First-principles data

According to r2SCAN, SnRhMn (space group P6<sub>3</sub>/mmc, No. 194) has a compression modulus of 140 GPa.
At the r2SCAN+rVV10 level, MgGa2As2S4 (space group R-3m) shows a compression modulus of 35 GPa.
At the r2SCAN+rVV10 level, V<sub>7</sub>SbO<sub>20</sub> (space group P4/n, No. 85) shows a compression modulus of 49 GPa.
According to r2SCAN+rVV10, CdTlRbSe<sub>3</sub> (space group Cc, No. 9) has a compression modulus of 27 GPa.
According to r2SCAN+rVV10, Ag2MgSnS4 (space group I-4) has a compression modulus of 60 GPa.
At the r2SCAN level, Sn<sub>5</sub>HgIr<sub>4</sub>TaSc<sub>4</sub>Li<sub>5</sub> (space group I-4, No. 82) shows a compression modulus of 119 GPa.
At the LDA level, Ti<sub>2</sub>Sc<sub>6</sub>O<sub>13</sub> (space group Amm2, No. 38) shows a compression modulus of 167 GPa.
At the r2SCAN level, Ho2NiGe6 (space group Amm2, no. 38) shows a compression modulus of 93 GPa.